Computed values

According to r2SCAN meta-GGA, La2Rh4Sn3Bi (P-4m2) has an imaginary part of the interband dielectric function at 0.5 eV of 66, an imaginary part of the interband dielectric function at 0.75 eV of 45, an imaginary part of the interband dielectric function at 1 eV of 38, an imaginary part of the interband dielectric function at 1.25 eV of 24, an imaginary part of the interband dielectric function at 1.5 eV of 18 and an imaginary part of the interband dielectric function at 2 eV of 13.
According to r2SCAN meta-GGA, TaO (Pm-3m) has an imaginary part of the interband dielectric function at 3 eV of 11 and an imaginary part of the interband dielectric function at 5 eV of 4.9.
According to r2SCAN meta-GGA, SrPt (Cmcm) has an imaginary part of the interband dielectric function at 3 eV of 12 and an imaginary part of the interband dielectric function at 5 eV of 5.8.
According to r2SCAN meta-GGA, YScMo2 (P4mm) has an imaginary part of the interband dielectric function at 3 eV of 18 and an imaginary part of the interband dielectric function at 5 eV of 10.
According to r2SCAN meta-GGA, Au4Si (C2221) has an imaginary part of the interband dielectric function at 0.5 eV of 26, an imaginary part of the interband dielectric function at 0.75 eV of 27, an imaginary part of the interband dielectric function at 1 eV of 39, an imaginary part of the interband dielectric function at 1.25 eV of 48, an imaginary part of the interband dielectric function at 1.5 eV of 44 and an imaginary part of the interband dielectric function at 2 eV of 31.
At the r2SCAN meta-GGA level, La2Pt4AgZn3 (P-4m2) shows an imaginary part of the interband dielectric function at 3 eV of 13 and an imaginary part of the interband dielectric function at 5 eV of 6.5.
At the r2SCAN meta-GGA level, Sc6As3P2S (C2/m) shows an imaginary part of the interband dielectric function at 0.5 eV of 0.67, an imaginary part of the interband dielectric function at 0.75 eV of 1.6, an imaginary part of the interband dielectric function at 1 eV of 3.8, an imaginary part of the interband dielectric function at 1.25 eV of 8.2, an imaginary part of the interband dielectric function at 1.5 eV of 9.4 and an imaginary part of the interband dielectric function at 2 eV of 11.
According to r2SCAN meta-GGA, CaMg6Ag4 (P-6m2) has an imaginary part of the interband dielectric function at 0.5 eV of 162, an imaginary part of the interband dielectric function at 0.75 eV of 73, an imaginary part of the interband dielectric function at 1 eV of 32, an imaginary part of the interband dielectric function at 1.25 eV of 18, an imaginary part of the interband dielectric function at 1.5 eV of 12 and an imaginary part of the interband dielectric function at 2 eV of 6.1.
At the r2SCAN meta-GGA level, HfMo4 (C2/m) shows an imaginary part of the interband dielectric function at 3 eV of 22 and an imaginary part of the interband dielectric function at 5 eV of 15.
According to r2SCAN meta-GGA, CaNi4Si6 (I-42m) has an imaginary part of the interband dielectric function at 0.5 eV of 40, an imaginary part of the interband dielectric function at 0.75 eV of 48, an imaginary part of the interband dielectric function at 1 eV of 34, an imaginary part of the interband dielectric function at 1.25 eV of 24, an imaginary part of the interband dielectric function at 1.5 eV of 17 and an imaginary part of the interband dielectric function at 2 eV of 14.
According to r2SCAN meta-GGA, ScZrSi2 (Amm2) has an imaginary part of the interband dielectric function at 3 eV of 15 and an imaginary part of the interband dielectric function at 5 eV of 9.8.
At the r2SCAN meta-GGA level, Th2BeSiC (P21/m) shows an imaginary part of the interband dielectric function at 3 eV of 12 and an imaginary part of the interband dielectric function at 5 eV of 7.3.
At the r2SCAN meta-GGA level, Ca3Zn4Ge4 (Immm) shows an imaginary part of the interband dielectric function at 0.5 eV of 17, an imaginary part of the interband dielectric function at 0.75 eV of 17, an imaginary part of the interband dielectric function at 1 eV of 15, an imaginary part of the interband dielectric function at 1.25 eV of 14, an imaginary part of the interband dielectric function at 1.5 eV of 16 and an imaginary part of the interband dielectric function at 2 eV of 26.
According to r2SCAN meta-GGA, Y5CS4 (I4/mmm) has an imaginary part of the interband dielectric function at 0.5 eV of 65, an imaginary part of the interband dielectric function at 0.75 eV of 13, an imaginary part of the interband dielectric function at 1 eV of 4.6, an imaginary part of the interband dielectric function at 1.25 eV of 2.7, an imaginary part of the interband dielectric function at 1.5 eV of 2.2 and an imaginary part of the interband dielectric function at 2 eV of 5.1.
According to r²SCAN+rVV10, NaAg5Br8 (I-4) has an imaginary part of the interband dielectric function at 3 eV of 0.35 and an imaginary part of the interband dielectric function at 5 eV of 3.2.
At the r2SCAN meta-GGA level, La3Au2Sn4 (C2/m) shows an imaginary part of the interband dielectric function at 0.5 eV of 31, an imaginary part of the interband dielectric function at 0.75 eV of 34, an imaginary part of the interband dielectric function at 1 eV of 28, an imaginary part of the interband dielectric function at 1.25 eV of 23, an imaginary part of the interband dielectric function at 1.5 eV of 20 and an imaginary part of the interband dielectric function at 2 eV of 15.